DFT results

PtAu₂NiSi₄ (platinum gold nickel silicide) (space group Pm) / DFT (PBE) / average distance from the Au site to its 10 nearest neighbors: 2.920 Å
Au₂PdNiSi₄ (gold palladium nickel silicide) (space group Pm) / DFT (PBEsol) / average distance from the Au site to its 10 nearest neighbors: 2.731 Å